Simulation summary

The point defect Os_Hf in m-HfO₂ (net spin 1 μB at charge -1 and 0 μB at charge -2) was studied in HISS (remark: the host also self-traps holes; such values missed their lab check), where its vertical emission energy for radiative hole capture at charge state -2 equals 4.22 eV and its Franck-Condon photoionization energy for hole release from charge -1 equals 6.42 eV.
Within HSE, Al on Si's site next to interstitial Cr in diamond cubic Si (Fd-3m) (charge +1, spin 2, about Cs symmetry, nucleus: Si with 4 Si at 2.33 to 2.41 Å and 1 Cr at 2.55 Å, 2.55 Å from the atom with the most spin) (remark: the isotropic part lacks core polarization) is found to have an A_iso(²⁹Si) of 8.79 MHz and an axial spin-dipolar term b of the ²⁹Si A-tensor (A∥ = a_iso + 2b) of 0.68 MHz.
Within HSE06 on r²SCAN geometries, a Ga atom (neighbours O at 1.84, 1.86, 1.91 and 1.93 Å; nearest metal Ga at 3.23 Å; 4.41 Å from the defect) at an O vacancy (charge +1; the missing O was bonded to 3 In and 1 Ga; nearest metals Ga at 1.8 Å, In at 2.3 Å, In at 2.6 Å, In at 2.7 Å and Ga at 3.6 Å) in amorphous In-Ga oxide (In:Ga = 1:1) (remark: not checked against measurements; a learned potential made the glass; this method's Ga and In couplings were 30 to 70% too small in two measured radicals; the isotropic part lacks core polarization; this form is never the stable one in HSE06) is found to have an isotropic average Tr(A)/3 of the ⁶⁹Ga hyperfine tensor of 91.0 MHz, a ⁶⁹Ga principal HFCC (smallest in magnitude) of 87.0 MHz, a ⁶⁹Ga hyperfine principal value (intermediate in magnitude) of 88.0 MHz and a principal ⁶⁹Ga HFCC (largest in magnitude) of 99.0 MHz.
Within DD-PBE0 on r²SCAN geometries, an Ru atom dissolved interstitially in amorphous Al₂SiO₅ (charge +1, mean over cells) (remark: not checked against measurements; a learned potential made the glass) is found to have a ΔE‡ for 10 Å migration from the lowest-energy site of 1.91 eV.
Within LAK on r²SCAN geometries, an O atom (bonded to 3 In and 1 Zn; 2.64 Å from the defect) at an O vacancy (charge +2; the missing O was bonded to 2 In and 1 Ga; nearest metals In at 2.5 Å, In at 2.6 Å, Ga at 2.6 Å, Ga at 3.2 Å and Zn at 3.2 Å) in melt-quenched amorphous InGaZnO₄ (quench rate 3 K/ps) (remark: such values missed their lab check; a learned potential made the glass) is found to have a ¹⁷O quadrupolar coupling constant C_Q of -3.78 MHz.
Within RPBE//rev-vdW-DF2, the elementary step Ru(C₂H₅)Cl₃* + H* → RuCl₃* + C₂H₆* on Ru(0001) (remark: only an estimate, as no saddle converged; further bonds break past the saddle) is found to have an E_act vs. separately adsorbed reactants of 0.69 eV.
cation-codoped polar orthorhombic HfO₂ containing Sc (12.5% of cation sites) and Ta (12.5% of cation sites) (stress-free, one quasi-random Hf24Sc4Ta4O64 cell, uniform polarization reversal with oxygen crossing the cation planes, through Pbcm) was studied in GGA-PBEsol (remark: the same calculation in r2SCAN+rVV10 missed its lab check; real films switch at far lower fields), where its intrinsic coercive field from the maximum slope of the switching path, forward equals 19.2 MV/cm and its intrinsic coercive field from max. dE/dP along the path, backward switching equals 18.1 MV/cm.
Within HISS, interstitial H near the interface of amorphous ZrO2 on amorphous Al2O3 (0.6 Å into the amorphous Al2O3 from interface 1, bonded to 1 O at charge +1, bonded to 1 Al + 1 Zr at charge -1, Fermi level at the VBM of amorphous ZrO2, against H2 molecules) (remark: one site in one model; the H stays a proton, with its electrons on the stack's own atoms; not checked against measurements) is found to have a formation energy, charge state 0 of 1.45 eV.
H transfer to the surface, AlH₃(N(CH₃)₃)* → AlH₂(N(CH₃)₃)* + H*, on W(110) was studied in rev-vdW-DF2 (remark: this method missed its lab check; it probably has a faster way to split), where its activation barrier relative to the adsorbed reactant equals 0.09 eV and its apparent activation barrier, referenced to the gas-phase reactant equals -3.74 eV.
A surface Si atom (bonded to 3 O, and to F of the adsorbate; 1.5 Å below the adsorbate-free surface's top heavy atom) beside reacted WF6 (split into F5W (on O) and F (on Si)) on dried a-SiO₂ slab with a free OH coverage of 1.4 nm⁻² and strained Si exposed at the surface (coverage 0.69 per nm²) was studied in HSE06 ΔSCF on r²SCAN+rVV10 geometries (remark: its lab check passed, but had no case like this; one small patch, and a learned potential made the glass; the surface is metastable, as it has a lower form; other products may be lower), where its binding energy Eb of the silicon 2p3/2 level with respect to the vacuum level of the surface without adsorbates (calibrated to one measured line) equals 109.35 eV and its XPS chemical shift of Si 2p3/2 from the substrate component equals 0.50 eV.
LaZn₂Al₂ (I4/mmm) (r2SCAN structure) was studied in LAK, where its ballistic conductance per unit area across the (001) plane equals 0.354 ×10¹⁵ S/m², its ballistic conductance per unit area across the (100) plane equals 0.477 ×10¹⁵ S/m², its ballistic conductance per unit area across the (110) plane equals 0.443 ×10¹⁵ S/m², its ballistic conductance per unit area across the (101) plane equals 0.470 ×10¹⁵ S/m² and its ballistic conductance per unit area across the (111) plane equals 0.440 ×10¹⁵ S/m².
gaseous Si(nBu)F3 (name: butyltrifluorosilane) was studied in B2GP-PLYP-D3(BJ)//ωB97X-D3(BJ) (remark: not checked against measurements), where its vertical ionization energy equals 11.33 eV and its IE_ad equals 10.25 eV.
The reaction O-H* + MoCl5 → O-MoCl4* + HCl at a full inhibitor layer of butanoic acid (bound by nPrCOOH + OH* → C4H7O2* + H2O; 4.5 per nm²), less one molecule per cell, on a-Al₂O₃ with an OH site density of 7.2 sites/nm² (1.11 nm² cell) was studied in rev-vdW-DF2//r²SCAN+rVV10 (remark: not checked against measurements; an unconfirmed saddle; one patch of a glass that a learned potential made; the reference layer relaxed to a lower form; the slab has a lower form), where its saddle-point energy relative to the isolated reactants equals 0.73 eV, its Ea from the adsorbed state equals 1.93 eV and its ΔETS, inhibited minus uninhibited surface, each at its best site equals 1.75 eV.
Within HSE, the point defect Cl_O in m-ZrO₂ (in its lowest form at each charge) (remark: not checked against measurements) is found to have a shift of the defect formation energy on -1.5% hydrostatic volume change, q = +1, Fermi level pinned at the valence band maximum of 60 meV, a shift of the defect formation energy on +1.5% hydrostatic volume change, q = +1, Fermi level pinned at the valence band maximum of -114 meV, a change in defect formation energy at -2% biaxial strain in the (001) plane for charge state +1, with the Fermi level at the VBM of 433 meV, a change in defect formation energy at +2% biaxial strain in the (001) plane for charge state +1, with the Fermi level at the VBM of -411 meV, a formation energy change ΔE_form at the VBM for defect charge +1 (uniaxial stress ∥ [100], -1% strain) of -27 meV and a formation energy change ΔE_form at the VBM for defect charge +1 (uniaxial stress ∥ [100], +1% strain) of 15 meV.
the gas-phase ion-pair formation e⁻ + SnMe3F → SnMe3⁺ + F⁻ + e⁻ was studied in PBE0-D3(BJ)//ωB97X-D3(BJ) (remark: not checked against measurements), where its minimum energy thermochemically required for the reaction at 0 K equals 8.26 eV.
Within r²SCAN+rVV10//rev-vdW-DF2, adsorbed H₂O on the Si-terminated (011) facet of IrSi (axes chosen so that b < a < c) (remark: the same calculation in rev-vdW-DF2 missed its lab check on binding energies) is found to have an adsorption free energy in the harmonic approximation at 200 °C and 10 Pa of 0.21 eV, an adsorption free energy in the harmonic approximation at 300 °C and 10 Pa of 0.43 eV and an adsorption free energy in the harmonic approximation at 400 °C and 10 Pa of 0.64 eV.